[LAK on r²SCAN geometries] amorphous InGaZnO_x (In/Ga/Zn molar ratio 3/2/1), Ga atom (bonded to 4 O; 3.11 Å from the defect) at an O vacancy (charge +2; the missing O was bonded to 1 In, 1 Ga and 1 Zn; nearest metals Ga at 2.1 Å, Zn at 2.1 Å, In at 2.2 Å, Ga at 3.1 Å and Ga at 3.3 Å) (remark: such values missed their lab check; a learned potential made the glass): gallium-71 quadrupolar coupling C_Q = 17.0 MHz
[GGA-PBEsol] clean GaN(10-10) slab, band of the antisymmetric N-C stretch of CH3 bonded to N (one mode per cell) at the reacting site after the step SiMe3(NMe2) → SiMe3* + NMe2*, 1.0 nm² cell (remark: not checked against measurements; the product may have lower forms): absolute IR intensity A per cell (E-field perpendicular to the surface) = 0.0 km/mol
[GGA-PBEsol] bixbyite In2O3 (space group Ia-3, cubic), As_O, charge +3, As relaxed off the site, like an interstitial beside a vacancy: minimum principal value of the onsite force-constant tensor Φ_ii of the arsenic atom = 12.6 eV/Å², middle eigenvalue of the on-site force-constant matrix of As = 17.7 eV/Å², largest eigenvalue of the on-site force-constant matrix of As = 21.0 eV/Å²
[rev-vdW-DF2] surface reaction Al(CH3)3(ads) → Al(CH3)2(ads) + CH3(ads) on Al/Rh-terminated RhAl(110) with preadsorbed Rh at a coverage of 15.8 nm⁻², 1.01 nm² cell (remark: this method puts whole depositions too far uphill; a bond is so stretched that an adsorbate may be little more than its pieces; an adsorbed state may be short-lived; it may split as it lands): reaction energy with each species adsorbed separately = -0.12 eV
[HSE] ordered GeSe0.75S0.25 (space group P-1, triclinic), B_S, an ordered alloy, with the pure elements as reservoirs (remark: not checked against measurements): energy of formation for net charge +3 with the electron chemical potential at the VBM = 3.23 eV
[PBE0-D3(BJ)/SMD//B3LYP-D4] oxidation of the Si-Si bond in the silicon cluster model SiH2F-SiH3 by aqueous H2O2/HCl, 3 further explicit waters, etchant at 1 mol/L, its parts already together, one-step oxidation (remark: this method missed its lab check; the change with temperature is unreliable): log10 k (Eyring, per bond, k in s⁻¹, 80 °C, 1 M preassociated etchant) = -1.1
[PBEsol (partly with r²SCAN force constants) + T-matrix and Boltzmann transport] ZnInGaO4 (space group R3m, rhombohedral), P_O, ordered model, (3 Ga + 1 Zn)-coordinated O site, charge +1, P relaxed off the site, no free-carrier scattering, 1e20 defects/cm³ (remark: the same calculation in r2SCAN missed its lab check on dopants that give free carriers; the defect's scattering is probably a little low; the real, disordered material conducts heat much less well): lattice thermal conductivity along the c axis at 300 K = 13.7 W/m·K
[r²SCAN] amorphous oxide of Ga and Zn in the atomic ratio 1:1, Zn atom (neighbours O at 1.88, 1.95, 2.03 and 2.10 Å; nearest metal Zn at 2.88 Å), defect-free, quenched sample 8 (remark: not checked against measurements; a learned potential made the glass): initial-state Zn 1s core-level shift (CLS) from the mean Zn binding energy in the defect-free film = -0.04 eV